DFT results

NaLi<sub>2</sub>YP<sub>2</sub> in P-3m1, No. 164 was studied in DFT (LDA) (remark: doubtful: the gap is so narrow that the bands may be inverted), where its m<sub>h</sub>* (harmonic average over directions) equals 0.280 m0.
Within mTASK, MgZnPoTe in Cc, No. 9 is found to have a m<sub>h</sub>* (harmonic average over directions) of 0.459 m0.
ZrPt3S4Se4 in P3m1 was studied in HSE06+D3(BJ), where its m<sub>h</sub>* (harmonic average over directions) equals 0.538 m0.
Within DFT-PBEsol, Ag2PbSnS2Se2 in C2 is found to have a m<sub>h</sub>* (harmonic average over directions) of 0.568 m0, an arithmetic mean of the Voigt and Reuss shear moduli of 10.67 GPa, an isotropic Young's modulus in the Voigt–Reuss–Hill (VRH) scheme of 29.02 GPa, an ω<sub>max</sub>(Γ) of the simulation cell of 331.5 1/cm, a ν<sub>VRH</sub> of 0.360 and a longitudinal sound velocity v<sub>l</sub> (polycrystalline) of 2.757 km s⁻¹.
Within BLYP+D3(BJ), Mg<sub>2</sub>Hg<sub>2</sub>ZnS<sub>5</sub> in Cm, No. 8 (remark: doubtful) is found to have a m<sub>h</sub>* (harmonic average over directions) of 0.447 m0.
SbAsP<sub>6</sub> in R3, No. 146 was studied in TASK (remark: doubtful), where its m<sub>h</sub>* (harmonic average over directions) equals 1.470 m0.
Sr4PbS5 in I4/m was studied in GLLB-SC, where its m<sub>h</sub>* (harmonic average over directions) equals 0.517 m0.
HgAlSCl in P3m1, No. 156 was studied in rVV10, where its m<sub>h</sub>* (harmonic average over directions) equals 0.610 m0, its arithmetic mean of the Voigt and Reuss shear moduli equals 10.90 GPa, its isotropic Young's modulus in the Voigt–Reuss–Hill (VRH) scheme equals 28.16 GPa, its C<sub>11</sub> equals 64.32 GPa and its C<sub>12</sub> equals 19.81 GPa.
Within optPBE-vdW, Be2Hg2SeS3 in Pm is found to have a m<sub>h</sub>* (harmonic average over directions) of 0.367 m0, an arithmetic mean of the Voigt and Reuss shear moduli of 27.19 GPa, an isotropic Young's modulus in the Voigt–Reuss–Hill (VRH) scheme of 71.32 GPa, an ω<sub>max</sub>(Γ) of the simulation cell of 554.5 1/cm, a ν<sub>VRH</sub> of 0.311 and a longitudinal sound velocity v<sub>l</sub> (polycrystalline) of 4.100 km s⁻¹.
Within DFT (r2SCAN), CdIn2SiO6 in R-3 is found to have a m<sub>h</sub>* (harmonic average over directions) of 1.585 m0.
Within DFT (r2SCAN), AgAl<sub>2</sub>O<sub>3</sub>Cl in Cm, No. 8 (remark: doubtful) is found to have a m<sub>h</sub>* (harmonic average over directions) of 1.552 m0.
Sc<sub>4</sub>N<sub>2</sub>O<sub>3</sub> in C2/m, No. 12 was studied in DFT-PBEsol (remark: doubtful), where its m<sub>h</sub>* (harmonic average over directions) equals 2.635 m0.
FrCs<sub>3</sub>I<sub>4</sub> in Cmmm, No. 65 was studied in TASK (remark: doubtful), where its m<sub>h</sub>* (harmonic average over directions) equals 1.790 m0.
Al<sub>5</sub>PAsSb<sub>3</sub> in Imm2, No. 44 was studied in MS0, where its m<sub>h</sub>* (harmonic average over directions) equals 0.269 m0.
Pb<sub>2</sub>NiF<sub>6</sub> in P-3, No. 147 was studied in BEEF-vdW, where its m<sub>h</sub>* (harmonic average over directions) equals 5.571 m0, its arithmetic mean of the Voigt and Reuss shear moduli equals 21.35 GPa, its isotropic Young's modulus in the Voigt–Reuss–Hill (VRH) scheme equals 55.65 GPa, its C<sub>11</sub> equals 87.00 GPa, its C<sub>12</sub> equals 36.97 GPa and its C<sub>13</sub> equals 29.76 GPa.
Within DFT-PBEsol, KTlZn<sub>2</sub>F<sub>6</sub> in Fm-3m, No. 225 (remark: doubtful) is found to have a m<sub>h</sub>* (harmonic average over directions) of 1.389 m0.
Within DFT (LDA), GaAl2P2As in I-4m2 is found to have a m<sub>h</sub>* (harmonic average over directions) of 0.249 m0.
Within GAM, BeHgMnTe3 in Imm2 (remark: not the ground state) is found to have a m<sub>h</sub>* (harmonic average over directions) of 0.130 m0 and a highest spin moment of any atom of 4.431 Bohr magnetons.
Within DFT-PBEsol, AgAlSiS<sub>4</sub> in I-4, No. 82 is found to have a m<sub>h</sub>* (harmonic average over directions) of 1.015 m0, an arithmetic mean of the Voigt and Reuss shear moduli of 23.64 GPa, an isotropic Young's modulus in the Voigt–Reuss–Hill (VRH) scheme of 59.89 GPa, a C<sub>11</sub> of 63.53 GPa and a C<sub>12</sub> of 26.02 GPa.
SrMgNBr in R-3m was studied in DFT-PBEsol, where its m<sub>h</sub>* (harmonic average over directions) equals 0.829 m0, its arithmetic mean of the Voigt and Reuss shear moduli equals 32.52 GPa, its isotropic Young's modulus in the Voigt–Reuss–Hill (VRH) scheme equals 82.92 GPa, its C<sub>11</sub> equals 114.9 GPa and its C<sub>12</sub> equals 43.07 GPa.
TaNbF8 in Cmmm was studied in MS0 (remark: doubtful: the gap is so narrow that the bands may be inverted), where its m<sub>h</sub>* (harmonic average over directions) equals 6.239 m0.
ordered AlP<sub>0.8</sub>As<sub>0.2</sub> in R3m, No. 160 was studied in DFT (LDA), where its m<sub>h</sub>* (harmonic average over directions) equals 0.364 m0.
Within MS0, ScLiO<sub>2</sub> in P6<sub>3</sub>/mmc, No. 194 is found to have a m<sub>h</sub>* (harmonic average over directions) of 1.205 m0.
Al<sub>3</sub>InS<sub>4</sub>Se<sub>2</sub> in Cm, No. 8 was studied in DFT (r2SCAN) (remark: doubtful), where its m<sub>h</sub>* (harmonic average over directions) equals 2.183 m0.
MgCuGaSe3 in Cm was studied in DFT-PBEsol (remark: doubtful: the gap is so narrow that the bands may be inverted), where its m<sub>h</sub>* (harmonic average over directions) equals 0.160 m0.
Within DFT-PBEsol, CsSnTe<sub>3</sub> in P-1, No. 2 (remark: doubtful) is found to have a m<sub>h</sub>* (harmonic average over directions) of 0.862 m0.
Within DFT (r2SCAN), CaZnSiTe<sub>4</sub> in I-4, No. 82 is found to have a m<sub>h</sub>* (harmonic average over directions) of 0.836 m0 and an ω<sub>max</sub>(Γ) of the simulation cell of 367.8 1/cm.
MgHfIrAl in F-43m, No. 216 was studied in DFT-PBEsol, where its m<sub>h</sub>* (harmonic average over directions) equals 0.624 m0, its arithmetic mean of the Voigt and Reuss shear moduli equals 68.60 GPa, its isotropic Young's modulus in the Voigt–Reuss–Hill (VRH) scheme equals 179.7 GPa, its C<sub>11</sub> equals 200.2 GPa and its C<sub>12</sub> equals 135.8 GPa.
InGa<sub>2</sub>AlSb<sub>4</sub> in Amm2, No. 38 was studied in DFT (r2SCAN), where its m<sub>h</sub>* (harmonic average over directions) equals 0.079 m0, its ω<sub>max</sub>(Γ) of the simulation cell equals 313.0 1/cm and its energy relative to the composition-weighted average of In<sub>3</sub>AlSb<sub>4</sub> and Ga<sub>3</sub>AlSb<sub>4</sub> in their Amm2 forms equals 13.09 meV/atom.
Within DFT (r2SCAN), AgAlGeS4 in I-4 is found to have a m<sub>h</sub>* (harmonic average over directions) of 1.236 m0 and an ω<sub>max</sub>(Γ) of the simulation cell of 445.6 1/cm.
Within LMBJ, Sr<sub>2</sub>SCl<sub>2</sub> in R-3m, No. 166 (remark: doubtful) is found to have a m<sub>h</sub>* (harmonic average over directions) of 1.847 m0.
Within mBEEF, CsRbK2Au2Bi2 in Pm (remark: doubtful) is found to have a m<sub>h</sub>* (harmonic average over directions) of 1.521 m0.